First-principles data

substrate-free ZrO2 film with a thickness of 10 cation layers, cut parallel to the (111) plane of the polar Pca21 crystal, polar axis c, bare by r2SCAN+rVV10 (remark: not checked against measurements; includes the effect of the field from its faces' net charge) -> excess stress per face along the cell's 7.17 Å edge (positive if tensile) 1.65 N/m, excess stress per face perpendicular to the cell's 7.17 Å edge (positive if tensile) 2.28 N/m, magnitude of the shear excess stress per face along the cell's 7.17 Å edge 0.54 N/m